Calculated properties

P21/c polymorph of HfO2 with an overall cation-site La occupancy of 12.5%, a compensating O-site vacancy fraction of 3.12% and the dopants ordered to fill contiguous cation planes one at a time, perpendicular to the polar polymorph's c axis, no applied stress or strain, modeled with a Hf28La4O62 cell; r2SCAN+rVV10; average dynamical charge of La, Born (transverse): 4.28 e; average dynamical charge of Hf, Born (transverse): 5.10 e; average dynamical charge of O, Born (transverse): -2.58 e
tetragonal (P42/nmc) HfO2 with La on 6.25% of the cation sites and compensating vacancies on 1.56% of the O sites, with the dopants filling adjacent cation planes in turn, normal to the polar phase's b axis, stress-free, Hf30La2O63 cell; r2SCAN+rVV10 (remark: the tetragonal cell is distorted, and is tetragonal only on average); average dynamical charge of La, Born (transverse): 4.28 e; average dynamical charge of Hf, Born (transverse): 5.21 e; average dynamical charge of O, Born (transverse): -2.62 e